First-principles data

melt-quenched amorphous InGaZnO<sub>4</sub> (quench rate 270 K/ps), In atom (bonded to 5 O; 3.51 Å from the defect) at an O vacancy (charge +2; the missing O was bonded to 2 In and 2 Zn; nearest metals In at 2.4 Å, Zn at 2.4 Å, In at 2.4 Å, Zn at 2.5 Å and Zn at 3.2 Å) / LAK on r2SCAN geometries (remark: such values missed their lab check, which had only other elements; a learned potential made the glass) / C_Q(¹¹⁵In): -323 MHz